We ran r2SCAN+rVV10//rev-vdW-DF2 on the reaction Ru(C2H5)Cp(CO)* → Ru(C2H5)(CO)* + (Cp)* on Ru(10-11) (remark: the same calculation in rev-vdW-DF2 missed its lab check; a bond is so stretched that an adsorbate may be little more than its pieces; the barrier may be far too high, as the path may not begin at the reactant's lowest pose; the path may not begin at the reactant's pose) and found that its activation energy from the adsorbed reactant is 0.95 eV.
We ran ωB97X-D3(BJ) on gaseous Zr(NH2)⁺ (triplet, cation of: amidozirconium) and found that its harmonic frequency 1 of 6 (lowest to highest) is 395 cm^-1, its harmonic frequency 2 of 6 (lowest to highest) is 623 cm^-1, its harmonic frequency 3 of 6 (lowest to highest) is 718 cm^-1, its harmonic frequency 4 of 6 (lowest to highest) is 1518 cm^-1, its harmonic frequency 5 of 6 (lowest to highest) is 3507 cm^-1 and its harmonic frequency 6 of 6 (lowest to highest) is 3593 cm^-1.
When an In atom (bonded to 6 O at 2.10 to 2.65 Å) in InGaZnO<sub>4</sub> in a low-density amorphous state at 4.75 g/cm³ (defect-free, melt-quenched sample 2) is calculated with LAK on r2SCAN geometries (remark: such values missed their lab check, which had only other elements; a learned potential made the glass), the ¹¹⁵In NQCC (C_Q) is 299 MHz.
We ran ωB97M-V//ωB97X-D3(BJ) on the gas-phase dissociation GaCl(NEt2)⁺ → GaCl⁺ + NEt2 (remark: not checked against measurements; the ion is at best metastable) and found that its dissociation energy D_0 is 3.96 eV.
We ran B3LYP-D4/C-PCM on the fourth transition state in the aqueous cleavage of the Si-O bond of Si(CH2Cl)(OH)2-OSiH3 (a cluster model of a low-k film or a silane's monolayer) by HF with H3O⁺ (3 further explicit waters, etchant at 1 mol/L, its parts already together, associative path; at this point: Si-O breaks) (remark: the vibrations don't confirm a saddle) and found that its Si–O_LG distance (LG: leaving group) is 2.547 Å and its magnitude of the imaginary vibrational frequency is 10 cm^-1.
When a surface Hf atom (bonded to 6 O, and to C of the adsorbate; 3.3 Å below the adsorbate-free surface's top heavy atom) beside intact adsorbed CO on amorphous HfO<sub>2</sub> surface at a coverage of 6.7 OH per nm² (surface coverage 0.84 nm⁻²) is calculated with HSE06 ΔSCF on r2SCAN+rVV10 geometries (remark: its lab check passed, but had no case like this; one small patch, and a learned potential made the glass; less sure for a transition metal in a compound), the XPS chemical shift of Hf 4f7/2 from the substrate component is 0.31 eV.
We ran r2SCAN+rVV10 on a shorted MFM stack of RhAl(110)/o-Hf<sub>0.5</sub>Zr<sub>0.5</sub>O<sub>2</sub>(001) (Pca21)/RhAl(110) (idealized single-domain stack with sharp interfaces, ordered alloy film of 8 cation planes, its in-plane lattice imposed on RhAl (CsCl prototype), polarization taken as the change from cubic fluorite) (remark: the same calculation in HSE06 missed its lab check) and found that its electron Schottky barrier height with polarization pointing away from the interface is 1.62 eV, its Schottky barrier for electrons Φ<sub>Bn</sub> (P toward the contact) is 2.04 eV, its hole SBH at the interface on the tail side of the polarization vector is 3.00 eV and its p-type Schottky barrier with polarisation pointing towards the interface is 2.58 eV.
We ran ωB97M-V//PBE0-D3(BJ) on the gas-phase reaction ZnMe(iBu) → ZnMe + iBu (remark: this method missed its lab check) and found that its DH_298 (bond dissociation enthalpy) is 291.9 kJ/mol, its Gibbs energy change on reaction at 298 K and 1 bar is 242 kJ/mol, its Gibbs energy change on reaction at 500 K and 1 bar is 206 kJ/mol and its Gibbs energy change on reaction at 700 K and 1 bar is 169 kJ/mol.